crystal; symmetry; case; theory; remark; result
the aqueous cleavage of the Ge-Ge bond of GeH(GeH3)2-GeH3 (a cluster model of germanium) by F⁻ with NH4⁺; -; 3 further explicit waters, etchant at 1 mol/L, its parts already together, an alternative to the lowest path found, direct path with no adduct; ωB97M-V/C-PCM//B3LYP-D4; "this method missed its lab check; a structure keeps a stray imaginary mode; ωB97M-V's barriers for Ge and SiGe are far above those from measured etch rates"; effective activation Gibbs energy at 25 °C (maximum rise above the lowest preceding minimum, reactants included) 158.0 kJ mol⁻¹
isolated Ru adatom at the A-type step (square microfacet) of Ru(0001), with every third edge site occupied by Co; -; -; transition-state theory on PBEsol; "the same calculation in r2SCAN+rVV10 missed its lab check on barriers; a lower route may have been missed; functionals disagree on its spin; the added element's arrangement is assumed; the prefactor is assumed, and may be tenfold off"; "step-down rate per path via exchange with a step-edge atom at 25 °C 13 s⁻¹; step-down rate per path via exchange with a step-edge atom at 100 °C 2600 s⁻¹; step-down rate per path via exchange with a step-edge atom at 250 °C 1.1e+06 s⁻¹; step-down rate per path via exchange with a step-edge atom at 400 °C 3.1e+07 s⁻¹"
wurtzite AlN; P63mc; Ca on Al's site next to Zr on Al's site, charge +1, spin 1/2, about C1 symmetry, nucleus: Ca with 5 N at 2.16 to 2.76 Å, part of the defect, 2.19 Å from the atom with the most spin; r2SCAN on HSE06 geometries; the sign means little, as η is near 1; eQV_zz/h for ⁴³Ca 2.72 MHz
6-atom In cluster on bare β-Mo2N(001); -; unreacted with the surface; GGA-PBEsol; "the same calculation in r2SCAN+rVV10 missed its lab check; a larger cell may hold a lower, longer shape"; energy change on going from the flat-lying to the heaped or upright form 0.45 eV
the gas-phase protolysis Ti(NH2)2F2 + NH3 → Ti(NH2)3F + HF; -; -; collision-limit rate theory on CCSD(T)//ωB97X-D3(BJ); "the same calculation in ωB97M-V missed its lab check on rates; no saddle was found, and the real rate may be far lower"; "log10 of an upper limit on the rate constant (cm³ molecule⁻¹ s⁻¹) at 100 °C in the high-pressure limit -23.1; log10 of an upper limit on the rate constant (cm³ molecule⁻¹ s⁻¹) at 200 °C in the high-pressure limit -20.2; log10 of an upper limit on the rate constant (cm³ molecule⁻¹ s⁻¹) at 300 °C in the high-pressure limit -18.3; log10 of an upper limit on the rate constant (cm³ molecule⁻¹ s⁻¹) at 400 °C in the high-pressure limit -16.9"
tetragonal Ti2CN; #141; chlorine trapped by the carbon vacancy, Cl next to 6 Ti and 5 N and 7 C, one N atom moved from its own site to a site of C; r²SCAN; "not checked against measurements; the lowest interstitial has a host atom off its site, which may take a high barrier to reach; in the undisturbed crystal it would dissolve less, bind to vacancies much more strongly and perhaps move faster; the small cell strains the interstitial, raising its energy; the lone vacancy reconstructs, with one N atom moved from its own site to a site of C"; "binding energy of interstitial chlorine to the vacancy excluding ZPE (positive for attraction) 6.12 eV; Eb of interstitial Cl to the vacancy (with ZPE, Eb > 0 for attraction) 6.12 eV"
amorphous In-Ga-Zn oxide (In:Ga:Zn = 1:2:1); -; "Zn atom (bonded to 4 O; 3.27 Å from the defect) at interstitial H (charge -1; as a hydroxyl; nearest metals Ga at 2.3 Å, Ga at 2.3 Å, Zn at 2.8 Å, Zn at 3.0 Å and In at 3.0 Å)"; LAK on r2SCAN geometries; "such values missed their lab check; a learned potential made the glass; metals trap two of the electrons, and in HSE06 such forms are almost never as stable as charge +1; includes a lasting rearrangement of the glass"; C_Q(⁶⁷Zn) 18.1 MHz
a-InGaO (In:Ga = 1:1); -; "O atom (bonded to 3 In; 2.70 Å from the defect) at interstitial H (charge -1; as a hydroxyl; nearest metals Ga at 2.6 Å, In at 2.7 Å, In at 2.9 Å, In at 2.9 Å and Ga at 2.9 Å)"; HSE06 on r2SCAN geometries; "such values missed their lab check; a learned potential made the glass; metals trap two of the electrons, and in HSE06 such forms are almost never as stable as charge +1"; ¹⁷O quadrupole coupling constant (C_Q) -4.18 MHz
ferroelectric o-phase (Pca21) HfO2 (111) layer between two grounded Ru (0001) contacts; -; 6 cation planes thick, hcp Ru strained to fit the film, abrupt single-domain model, polarization counted from cubic fluorite, with 1/2 H added for each outermost cation at its top interface, polarized away from the top interface; HSE06 band edges on the r2SCAN+rVV10 line-up; this method missed its lab check; "electron barrier Φe at the interface with negative bound polarization charge 2.69 eV; electron Schottky barrier height with polarization pointing toward the interface 2.76 eV; hole barrier Φh at the interface with negative bound polarization charge 3.42 eV; hole SBH at the interface on the head side of the polarization vector 3.35 eV"
HfO2; Pca21; Al on Hf's site next to interstitial H, charge +1, spin 1/2, about C1 symmetry, nucleus: O with 3 Hf at 2.08 to 2.20 Å and 1 O at 2.29 Å, 2.29 Å from the atom with the most spin; HSE; "a lower, rearranged state exists; the electron may be partly the host's own"; integrated p spin density inside the atomic PAW sphere 0.279 electrons
Si3H8* → SiH3SiH2SiH2* + H* on Si-terminated RhSi(011) (MnP type, b < a < c) with 8.8 Cl nm⁻² preadsorbed; -; 1.58 nm² cell; harmonic transition-state theory on optB88-vdW//rev-vdW-DF2; "the same calculation in rev-vdW-DF2 missed its lab check on clean surfaces' barriers; the barrier may be too low, as DFT didn't follow the whole path"; "lg(k_fwd/s⁻¹) at 200 °C 12.6; lg(k_fwd/s⁻¹) at 300 °C 12.7; lg(k_fwd/s⁻¹) at 400 °C 12.7; log10 of the reverse rate coefficient in s⁻¹ per surface site at 300 °C, for unit coverages of the reacting species 2.5; log10 γ (reaction probability per gas-phase collision with the surface, no blocking by the layer, 300 °C) -1.5"
dissociative electron attachment to gas-phase WF5(NH2) producing WF5⁻ and NH2; -; -; CCSD(T)//ωB97X-D3(BJ); not checked against measurements; 0 K thermochemical limit for the reaction 0.98 eV